{"formula": "Ta2RuSi2", "sg": "C2/m", "xc": "DFT (LDA)", "calculated gap between the highest occupied and lowest unoccupied levels [eV]": 0.000}
{"formula": "smirnite (Bi2TeO5)", "case": "Ga_Te, 1-in-4 replacement", "xc": "r2SCAN+D3(BJ)", "net spin magnetisation per cell [μ_B]": 1, "largest single-site spin moment (m_max) [μ_B]": 0.180}
{"formula": "Ti5Ge2Si", "sg": "Fmmm", "case": "neutral Ti vacancy (14-fold site), 32-atom cell", "xc": "DFT-r2SCAN", "average nearest-neighbor outward relaxation at the defect site [Å]": 0.003, "maximum host-atom displacement Δr_max [Å]": 0.151}
{"formula": "rhombohedral LaAl3S6", "sg": "R3", "xc": "DFT-HSE06", "heat of formation [eV per atom]": -1.36}